Calculated properties

When a C atom (bonded to 3 H and C; one of 3 alike) of intact adsorbed (3-aminopropyl)triethoxysilane on amorphous SiO2 surface at a coverage of 4.1 F atoms per nm² (coverage 0.69 × 10¹⁴ cm⁻²) is calculated with PBEsol ΔSCF on r2SCAN+rVV10 geometries (remark: its lab check passed, but had no case like this; one small patch, and a learned potential made the glass; the surface is metastable, as it has a lower form), the C 1s core-level binding energy (CLBE, from the surface's pre-adsorption vacuum level, aligned to one measured peak) is 290.93 eV.
When Er on Zr's site in HfZrO4 (P21) (an ordered alloy) is calculated with HSE06, the nearest-neighbor Er-O distance (charge state +1) is 2.20 Å, the off-center displacement of Er (charge state +1) is 0.08 Å, the nearest-neighbor Er-O distance (charge state -1) is 2.16 Å and the off-center displacement of Er (charge state -1) is 0.03 Å.
When an ordered monolayer of the thiol C8H18S (R-SH → RS* + ½ H2, R = octyl) on bare Ru(10-10) is calculated with BEEF-vdW on rev-vdW-DF2 geometries (remark: this kind of calculation missed its lab check), the molecular surface concentration (3.49 or 4.36, whichever has the lower energy per molecule) is 4.36 molecules/nm².
When SiH3CH3* → SiH2CH3* + H* on a NiSi(111) slab (Ni/Si-terminated) with a preadsorbed EtCp coverage of 1.9 nm⁻² (1.54 nm² surface supercell) is calculated with optB88-vdW//rev-vdW-DF2 (remark: the same calculation in rev-vdW-DF2 missed its lab check on clean surfaces' barriers; no saddle was found on the path), the barrier along the proposed path, relative to the adsorbed reactant is 0.00 eV and the maximum energy along the proposed path relative to the separately adsorbed products is 1.34 eV.
We ran PBE0-D4//rev-vdW-DF2 on solid Cr(C17H23)2 (C17H23 has SMILES CC(C)(C)c1c[c-](C(C)(C)C)c2ccccc12) (P21/c molecular crystal with 4 formula units in the primitive unit cell) (remark: the same calculation in rev-vdW-DF2 missed its lab check on differences between like compounds) and found that its static-lattice sublimation energy is 136.5 kJ/mol, its enthalpy of sublimation at 298 K, estimated as the static sublimation energy minus 2RT is 131.6 kJ/mol and its DFT-D4 dispersion term in the electronic sublimation energy is 164.5 kJ/mol.
We ran PBE0-D3(BJ)//ωB97X-D3(BJ) on the protolytic elimination of HCl from SnCl2 + HBr to form SnBrCl in the gas phase (remark: the same calculation in ωB97M-V missed its lab check on activation energies; the saddle lies below the separated products) and found that its activation enthalpy at 298 K relative to the separated reactants on the singlet surface is -30.4 kJ/mol.
We ran rev-vdW-DF2//r2SCAN+rVV10 on the etch step HBr(g) → Br (on 1 Si) + H (on 1 N) (HBr splitting its H-Br bond, starting over Si and N) on adsorbate-free β-Si3N4(10-10) (1.32 nm² supercell) (remark: not checked against measurements; other bonds change too) and found that its reaction energy of the same dissociation, from separated reactants to the lowest product found (bonding may differ from the equation) is -3.98 eV.
When one Cr adatom at the A step of Ir(111), the step with a square microfacet is calculated with RPBE, the adatom energy at the step bottom relative to the terrace is -1.072 eV.